crystal  system  theory  remark  result
α-cristobalite SiO2(101) with 4.9 Q3 silanols (single Si-OH) per nm²  reaction O-Ta(NMe2)4* + H → O-Ta(NMe2)3(NMeCH2)* + H2 (hydrogen abstraction by a radical; following O-H* + Ta(NMe2)5 → O-Ta(NMe2)4* + HNMe2; the grafted Ta is bonded to one O of the surface), 1.63 nm² supercell  ωB97M-V//r²SCAN+rVV10  not checked against measurements  activation energy from the adsorbed state 0.07 eV; ETS − E(separated reactants) 0.24 eV; reverse barrier from the adsorbed products 0.91 eV; overall energy barrier including desorption (largest rise from any state to a later one) 0.24 eV
Si(100)-(2×1) surface with every surface dimer terminated by one H per atom  etch step (*O)2(*SiH)SiH + H2O2(g) → (*O)2SiH(OH) + *SiH(OH) (H2O2 breaking the Si-Si dimer bond; O inserted in two of its back bonds), 1.18 nm² supercell  rev-vdW-DF2//r²SCAN+rVV10  r2SCAN+rVV10 missed its lab check on barriers; a lower path may exist; its electronic state is in doubt  activation energy from the adsorbed state 0.89 eV; ETS − E_separated reactants 0.59 eV; energy barrier for the back reaction 6.29 eV; largest cumulative energy rise between any state and a later one on the reaction pathway 0.89 eV